First-principles data

cotunnite (PbCl2) (Pnma) / r²SCAN+rVV10 / D_calc 5.96 g/cm^3 / energy relative to competing phases -756 meV atom⁻¹ / E_coh 3.35 eV/atom; vs experimental value: density 5.899 g/cm³ (273 K), cohesive energy 2.7 eV per atom
Pd6Ag5Sn (P2/m), (20-1) surface / RPBE / surface energy σ 0.8 J m-2
Ag2HgSiTeS3 (Cm, monoclinic) / a fit to the RPA's screening (on r²SCAN's bands) / screening parameter μ 1.25 Å⁻¹
Sr8P5F(100) slab (I-4, tetragonal) / r²SCAN+rVV10 / surface energy σ 0.9 J m-2